Simulation summary

formula	symmetry	system	method	remark	result
amorphous In-Zn-O with In:Zn = 1:2	-	O atom (neighbours Zn at 2.00 Å (which has 4 O), Zn at 2.01 Å (4 O), Zn at 2.06 Å (4 O), In at 2.06 Å (4 O); 2.26 Å from the defect) at an O vacancy (charge +2; the missing O was bonded to 2 In and 2 Zn; nearest metals Zn at 2.2 Å, In at 2.5 Å, In at 2.6 Å, Zn at 2.7 Å and Zn at 3.1 Å), broadening of 1 eV, energy axis shifted so the ZnO peak matches experiment	r²SCAN with a full core hole	such values missed their lab check; a learned potential made the glass	onset energy of the oxygen K-edge NEXAFS spectrum at the 0.25 Mb level 531.68 eV; centroid energy of the O K-edge absorption spectrum between 528 and 548 eV 538.48 eV; O K-edge XAS peak position (1st of 2 peaks) 534.9 eV; photon energy of O K-edge absorption peak 2 of 2 542.6 eV
wurtzite-structure AlN containing 16.7 at.% magnesium and 16.7 at.% silicon relative to total cations	-	(0001)-oriented film at -3% biaxial strain, single Al32Mg8Si8N48 special quasirandom structure, lowest unconstrained polarization-switching path found for 48 formula units	r²SCAN+rVV10	not checked against measurements	barrier height for polarization switching 89.3 meV per formula unit
H2SO4-induced splitting of In(OH)2(H2O)-AsH2 (InAs model cluster) at its In–As bond under aqueous conditions	-	3 extra explicit H2O, [preassociated etchant] = 1 M, via initial coordination of the entering group to the metal	PBE0-D3(BJ)/SMD//B3LYP-D4	this method missed its lab check; the metal has fewer neighbors than in many solids, so may react far more easily than its film; the metal may hold too few waters; ωB97M-V's barriers on metals are below measured ones	base-10 logarithm of the per-bond Eyring rate in s⁻¹ at 25 °C and a pre-associated etchant concentration of 1 mol L⁻¹ -2.7
amorphous Ga-Zn-O with Ga:Zn = 1:5	-	O atom (of a hydroxyl; neighbours Zn at 1.99 Å (which has 4 O), Zn at 2.03 Å (4 O), Zn at 2.31 Å (5 O); H at 0.966 Å; 0.97 Å from the defect) at an O vacancy holding two H (charge +2; as one H on metal and a hydroxyl; the missing O was bonded to 4 Zn; nearest metals Zn at 1.9 Å, Zn at 1.9 Å, Zn at 2.3 Å, Zn at 2.9 Å and Zn at 3.1 Å)	LAK ΔSCF on r²SCAN geometries	a learned potential made the glass; without the cell's charged background, about 0.2 eV higher per unit of positive charge	O 1s BE shift vs. mean O BE of the defect-free film 1.53 eV
Al3Pd2	P-3m1, #164	freestanding [10-10]-oriented nanowire, 0.64 nm in diameter,, 15-atom Al9Pd6 repeat unit, axial transport at 300 K	PBEsol + non-self-consistent spin-orbit coupling on rescaled r²SCAN geometries	not checked against measurements; partly reconstructed from the ideal cut	ballistic conductance 3.10 G₀; area-specific ballistic conductance G_bal/A 0.738 ×10¹⁵ S/m²; ballistic conductance per unit area relative to bulk 1.30; ratio of electrical conductivity to that of the bulk for a common constant relaxation time 0.694
NbAl3	I4/mmm	Zn on Nb's site	r²SCAN	not checked against measurements	dissolution energy of Zn with elemental bulk Zn and Nb as reference states 3.25 eV
the reaction Cu(P(CH3)3)(Cp)* → Cu(P(CH3)3)* + (Cp)* on Al/Cu-terminated θ-CuAl2(101)	-	-	r²SCAN+rVV10//rev-vdW-DF2	the same calculation in rev-vdW-DF2 missed its lab check; a bond is so stretched that an adsorbate may be little more than its pieces; the saddle has no imaginary mode on a rigid slab	barrier height from the adsorbed reactant to the transition state 0.03 eV
copper	Fm-3m, #225	decohesion at a (100) layer of lanthanum atoms substituting for copper, La coverage 3.92 atoms nm⁻² or 1 per 4 primitive 1×1 cells, no net cell charge, cleavage through a 1.79 Å interlayer gap	PBEsol on rescaled r²SCAN geometries	not checked against measurements	relaxed work of separation W_sep (both surfaces combined) 1.618 J/m²